{"compound": "monoclinic Co3Pt2Al", "space_group": "No. 10", "system": "Pt-site Zn (site 1 of 3), 25% Zn doping", "method": "LAK", "electronic DOS in a window of about ±0.4 eV centered on the Fermi energy [states/eV per atom]": 0.503, "spin polarisation near the Fermi level [%]": -44.08, "net spin magnetic moment per cell [Bohr magnetons]": 12, "maximum site-projected spin moment [Bohr magnetons]": 2.097}
{"compound": "AlB2-type TaB2", "space_group": "P6/mmm", "system": "under +0.75% of biaxial strain in the (0001) plane", "method": "LDA", "electronic DOS in a window of about ±0.4 eV centered on the Fermi energy [states/eV per atom]": 0.323}